{"compound": "IrCuLaGe2", "space_group": "I-4m2, No. 119", "system": "(100) facet, d_slab = 6.3 Å", "method": "PBEsol", "E_vac − E_F [eV]": 3.64}
{"compound": "Ga3Pd2Y3Ge", "space_group": "P-62m, No. 189", "system": "(10-10) facet, d_slab = 19.1 Å", "method": "SCAN+rVV10", "E_vac − E_F [eV]": 3.33}
{"compound": "GaCo2Ir", "space_group": "F-43m, No. 216", "system": "(110) facet, d_slab = 4.1 Å", "method": "r2SCAN+rVV10", "E_vac − E_F [eV]": 4.82}
{"compound": "Pd2Ta", "space_group": "Immm, No. 71", "system": "(010) facet, d_slab = 9.6 Å", "method": "HISS", "E_vac − E_F [eV]": 4.45}